Calculations on Yb₅Si₃O₁₂S (space group P6₃/m, No. 176) with r²SCAN yield a states at the Fermi level per eV per atom of its element (Yb 5d) of 0.018, a states at the Fermi level per eV per atom of its element (Yb 4f) of 3.58, a states at the Fermi level per eV per atom of its element (Si 3p) of 0.005, a states at the Fermi level per eV per atom of its element (O 2p) of 0.038 and a states at the Fermi level per eV per atom of its element (S 3p) of 0.49.
With r²SCAN, we obtain for Ga₃RuSc₄ (space group Pmm2, No. 25) an energy of formation of -0.62 eV/atom.
With r²SCAN, we obtain for CuAu-ordered GaInP₂ (space group P4̄m2, No. 115) an electron density of states mass of 0.12 m_e, an effective density of conduction states at 300 K of 9.8e+17 per cm³, a distance to the next conduction band of 0.56 eV, a hole mass of 0.39 m_e, a hole density of states mass of 0.90 m_e and an effective density of valence states at 300 K of 2.1e+19 per cm³.
With r2SCAN+rVV10, we obtain for Bi₅In₅Ca₂ (space group C2/m, No. 12) a theoretical band gap of 0.00 eV.
Calculations on the 99Ru Mössbauer spectrum of Cs3KRu2O8 (space group P-3m1) with r²SCAN yield an isomer shift against Ru metal (Ru) of 0.45 mm/s, a quadrupole coupling (Ru) of 0.09 mm/s, a field gradient Vzz (Ru) of 1.22 ×10²¹ V/m² and a field gradient's asymmetry (Ru) of 0.02.
With r²SCAN, we obtain for PdCo (space group R3̄m, No. 166) a states at the Fermi level of 1.07 per eV per atom.
Calculations on Pd3BiTe (space group P2/m) with r²SCAN yield a reflectance (450 nm) of 50 %, a reflectance (550 nm) of 54 %, a reflectance (633 nm) of 55 % and a reflectance (650 nm) of 55 %.
Calculations on Al₃CuTi₂ (space group R3̄m, No. 166) with r²SCAN yield a mean spins with what they induce (Ti) of 0.91 μB.
Calculations on Sn₃Zr₅Mg (space group P6₃/mcm, No. 193) with r²SCAN yield a net moment of 0.04 μB/atom.
With r²SCAN, we obtain for VRhPdS₄ (space group Imma, No. 74) an energy of formation of -0.71 eV/atom.
With r2SCAN+U, we obtain for 6H-A phase of NiBa₃Sb₂O₉ an electrons per atom (filled shells, Sb 5p) of 1.1, a band centre from the valence band top (filled shells, Sb 5p) of -4.21 eV, an electrons per atom (filled shells, O 2p) of 5.2 and a band centre from the valence band top (filled shells, O 2p) of -1.83 eV.
Calculations on FeBa₂As₂ (space group Ibam, No. 72) with r2SCAN+rVV10 yield a volume of 29.6 Å³/atom.